{"formula": "AsS2Sb3Sn4Te8", "sg": "Cm, monoclinic", "xc": "HSE06", "remark": "doubtful: it includes the strain energy of another functional's geometry", "energy of mixing ΔE_mix (reference states: Sn2Sb2STe4 and Sn2As2STe4, both in space group P-3m1) [meV atom⁻¹]": 2.244}
{"formula": "BHf4In2N(10-10) surface", "sg": "P-3m1, trigonal", "case": "t_film = 8.6 Å", "xc": "r²SCAN", "surface energy per unit area [J/m²]": 2.3}
{"formula": "reidite (O4SiZr)", "sg": "I4_1/a, tetragonal", "case": "Zr-site Au (AuZr), 25% Au substitution", "xc": "r2SCAN0", "calculated largest eigenvalue gap in the neighborhood of the Fermi level [eV]": 3.327, "calculated energy gap between occupied and unoccupied states [eV]": 2.298, "total magnetic moment per cell [Bohr magnetons]": 1, "maximum local spin moment [Bohr magnetons]": 0.421, "experimental value": "undoped O4SiZr (amorphous): band gap = 6.0 eV"}
{"formula": "Fr2NaAsBr6", "sg": "Fm-3m", "case": "neutral Fr vacancy, 40-atom cell", "xc": "LAK", "total magnetic moment per cell [Bohr magnetons]": 1, "maximum local spin moment [Bohr magnetons]": 0.032}
{"formula": "HgMgS3Zn", "sg": "Imm2, orthorhombic", "xc": "HSE06", "calculated smallest direct gap [eV]": 2.276}
{"formula": "AsNb5P5Ta", "sg": "P1, triclinic", "case": "As-site Pb (PbAs), sublattice concentration 1/4", "xc": "MS0", "remark": "doubtful: it includes the strain energy of another functional's geometry", "energy of substitution [eV]": 3.4}
{"formula": "AgAu10Ir", "sg": "P-1, triclinic", "xc": "r²SCAN", "polycrystalline longitudinal elastic wave velocity vl [km/s]": 3.260, "isotropic aggregate VS [km/s]": 1.215, "elastic Debye temperature θD [K]": 159.0}
{"formula": "Mg3Ta2TiOs6", "sg": "Cmmm", "xc": "HSE06", "mean atomic volume [A^3/atom]": 15}